{"formula": "monoclinic K3BAs2", "sg": "C2/c, #15", "case": "(110) facet, As termination above K", "xc": "r2SCAN+rVV10", "computed Eg,surf [eV]": 1.69}
{"formula": "hexagonal Ti2AlN", "sg": "P6_3/mmc, #194", "case": "As at infinite dilution", "xc": "r2SCAN meta-GGA", "remark": "it replaces Al", "enthalpy of dissolution per solute atom at saturation [eV]": 0.65, "change in volume on solute incorporation [Å³ per solute atom]": -3.1}
{"formula": "orthorhombic ZnMoTeO6", "sg": "P2_12_12, #18", "case": "iron-on-zinc substitution (Fe_Zn), at the allowed chemical potentials that minimize its formation energy", "xc": "r2SCAN+rVV10 with HSE06 band edges", "defect formation energy of the +4 charge state for EF at the valence band edge [eV]": -2.20, "defect formation energy of the +3 charge state for EF at the valence band edge [eV]": -2.51, "defect formation energy of the +2 charge state for EF at the valence band edge [eV]": -2.46, "defect formation energy of the +1 charge state for EF at the valence band edge [eV]": -2.17, "defect formation energy of the 0 charge state for EF at the valence band edge [eV]": 0.43}
{"formula": "BaMg2F6", "sg": "P4/mmm", "case": "(112) surface, ending in Mg over 2 F, from the bulk band edges", "xc": "HSE06 hybrid DFT", "electron affinity (EA) [eV]": 0.24}
{"formula": "orthorhombic Ca2NiSn6", "sg": "Amm2, #38", "case": "(001) facet, Ca termination above Sn", "xc": "r2SCAN meta-GGA", "work function [eV]": 2.48}
{"formula": "NiAs-type ScTe", "sg": "P63/mmc", "case": "Sc migration by the interstitial mechanism, path: the easiest that leads in all three directions", "xc": "r2SCAN+rVV10 on a learned potential's paths", "migration barrier Em for 3D percolation [eV]": 1.24}
{"formula": "rhombohedral perovskite BiAlO3", "case": "aluminum monovacancy (V_Al), at the allowed chemical potentials that minimize its formation energy", "xc": "r2SCAN with HSE06 band edges", "remark": "further charges may be stable", "formation energy ΔEf with the Fermi level at the center of the bandgap [eV]": 1.16}
{"formula": "Ca2Hf7O16", "sg": "R-3", "case": "(11-23) surface, ending in 5 O over 3 O, from the bulk band edges", "xc": "r2SCAN meta-GGA", "electron affinity (EA) [eV]": 1.92}
{"formula": "orthorhombic CaYCuSe2S", "sg": "Cmcm, #63", "case": "(001) facet, half a plane of CaCuS termination above Se", "xc": "r2SCAN meta-GGA", "surface formation energy [J/m²]": 0.56}
{"formula": "orthorhombic HgCdAsBr", "sg": "Pmma, #51", "xc": "r2SCAN+rVV10", "E_f [eV/atom]": -0.42}
{"formula": "cubic ordered Ga0.875Al0.125As", "sg": "F-43m, #216", "case": "neutral aluminum monovacancy (V_Al), in the aluminum-rich limit", "xc": "r2SCAN meta-GGA", "unrelaxed defect formation energy [eV]": 4.47}
{"formula": "Cr5Se8", "sg": "C2/m", "case": "(001) surface, ending in half a plane of Se over Cr", "xc": "r2SCAN meta-GGA", "direction-averaged surface stress (tensile positive) [N/m]": 0.0}